{"compound": "free-standing (110) film of 5 cation layers cut from zinc blende (F-43m) AlN", "system": "indexed on a 4.4 × 4.4 × 4.4 Å cell, bare", "method": "one-shot HSE06 on r2SCAN+rVV10 orbitals and geometries", "remark": "not checked against measurements; the k-mesh can miss a band edge", "IP (average of both sides) [eV]": 6.27, "depth of the conduction band minimum below the vacuum level, averaged over both faces [eV]": 2.73, "computed E_g (counting any surface states) [eV]": 3.54}
{"compound": "free-standing (110) slab of polar orthorhombic (Pca21) ZrO2 with 8 cation layers", "system": "polar axis c, with 1 H2O taken up on each face per 37 Å² cell", "method": "one-shot HSE06 on r2SCAN+rVV10 orbitals and geometries", "remark": "not checked against measurements; sensitive to the arrangement of H; the k-mesh can miss a band edge", "IP (average of both sides) [eV]": 7.05, "depth of the conduction band minimum below the vacuum level, averaged over both faces [eV]": 1.47, "computed E_g (counting any surface states) [eV]": 5.59}
{"compound": "free-standing (010) slab of polar orthorhombic (Pca21) HfO2 with 2 cation layers", "system": "polar axis c, with 2 H2O taken up on each face per 26 Å² cell", "method": "one-shot HSE06 on r2SCAN+rVV10 orbitals and geometries", "remark": "not checked against measurements; sensitive to the arrangement of H; the k-mesh can miss a band edge", "IP (average of both sides) [eV]": 8.05, "depth of the conduction band minimum below the vacuum level, averaged over both faces [eV]": 1.21, "computed E_g (counting any surface states) [eV]": 6.85}
{"compound": "m-Hf0.5Zr0.5O2 (001) slab in vacuum (P21/c, 8 cation layers)", "system": "Hf and Zr in alternate planes, in-plane lattice relaxed, with areas as cut, bare", "method": "r2SCAN+rVV10", "remark": "not checked against measurements; the k-mesh can miss a band edge", "E_vac − E_VBM at the surface with the higher E_vac [eV]": 7.67, "ionization energy (IE) on the side with the lower vacuum energy [eV]": 7.49, "electron affinity of the surface with the higher vacuum level [eV]": 3.61, "electron affinity (E_vac − E_C), lower-E_vac surface [eV]": 3.43, "computed E_g (counting any surface states) [eV]": 4.06}